First-principles data

## TcNi2 [Immm], (012) slab, spin polarization neglected
DFT-r2SCAN results
surface energy: 2.79 J m-2

## Cu2BeSnTe4 [I-42m], (211) surface
r²SCAN+rVV10 results
surface energy: 0.53 J m-2

## Mn [Im-3m], (411) slab
DFT-r2SCAN results
surface energy: 1.82 J m-2

## Ag5Au3 [Cmmm], (110) surface
DFT-r2SCAN results
surface energy: 1.07 J m-2

## SrZrO3 [Pnma], (001) surface
r²SCAN+rVV10 results
surface energy: 1.50 J m-2

## LaTaON2 [Fmmm], (110) slab
DFT-r2SCAN results
surface energy: 1.36 J m-2

## Mn2CrO4 [C2/c], (111) surface
DFT-r2SCAN results
remark: may be polar
surface energy: 1.37 J m-2

## SrNi4O8 [R-3m], (01-18) surface
r²SCAN+U results
surface energy: 0.89 J m-2

## Sc3TiO6 [R-3], (21-31) slab
DFT-r2SCAN results
remark: may be polar
surface energy: 1.37 J m-2

## ScAlO3 perovskite [Pnma], (100) slab
DFT-r2SCAN results
surface energy: 1.82 J m-2

## NaSr3NbO6 [R-3c], (10-10) slab
r²SCAN+rVV10 results
surface energy: 1.31 J m-2

## SrYScTe4 [P2/m], (011) surface
DFT-r2SCAN results
surface energy: 0.41 J m-2

## Zr3Al3C [Fd-3m], (100) slab
DFT-r2SCAN results
surface energy: 1.96 J m-2

## CaAl2As2O7 [R32], (0001) slab
DFT-r2SCAN results
surface energy: 0.82 J m-2

## RbAlF4 [P-62m], (20-21) slab
r²SCAN+rVV10 results
surface energy: 0.58 J m-2

## Hg4In5Te [C2/m], (113) slab
r²SCAN+rVV10 results
surface energy: 0.46 J m-2

## Ca5Pd6Ge6 [Im-3m], (111) slab
DFT-r2SCAN results
surface energy: 1.11 J m-2

## BaMg10Ag2 [Fmmm], (133) surface
DFT-r2SCAN results
surface energy: 0.78 J m-2

## Li2MgGeTe4 [I-42m], (001) slab
DFT-r2SCAN results
surface energy: 0.33 J m-2

## NbVCo [Amm2], (100) slab
DFT-r2SCAN results
surface energy: 2.72 J m-2

## Ba6ZrO8 [Fm-3m], (100) surface
r²SCAN+rVV10 results
surface energy: 0.58 J m-2

## Ti5VC3 [C2/m], (10-1) surface
DFT-r2SCAN results
surface energy: 2.67 J m-2

## Sr2Ag5Cd5 [Cmmm], (101) slab
DFT-r2SCAN results
surface energy: 0.74 J m-2

## Cu2ZnSiTeS3 [Pmn21], (230) surface
DFT-r2SCAN results
remark: perhaps lowered by a distortion
surface energy: 0.34 J m-2